With r2SCAN, we obtain for TiVGa5 (Pmc21, orthorhombic) (under biaxial strain of +1% in the (010) plane) a longest V bond length in the first coordination shell of 2.775 Å and an ε_⊥ (normal to the (010) plane) of -0.476 %. With r2SCAN, we obtain for TaVO5 (Pnma, orthorhombic) (under biaxial strain of -3.6% in the (001) plane) a longest V bond length in the first coordination shell of 1.726 Å and an ε_⊥ (normal to the (001) plane) of 4.269 %.